First-principles data

[Y(NH3)(H2O)7]3+ (solvent: water) (CN = 8, square antiprismatic, total spin 0) was studied in ωB97M-V/SMD//B3LYP-D4 with no outer waters, where its Wiberg bond order from Y to ammonia equals 0.34, its lowest Wiberg bond order from Y to water equals 0.31 and its highest Wiberg bond order from Y to water equals 0.32.